Within DFT (r2SCAN), Ag2CdSiO4 [P1, triclinic] (non-spin-polarized) is found to have an enthalpy of formation of -1.48 eV atom⁻¹.
Y2ZnSi3 [Fddd] was studied in DFT (r2SCAN), where its enthalpy of formation equals -0.69 eV atom⁻¹.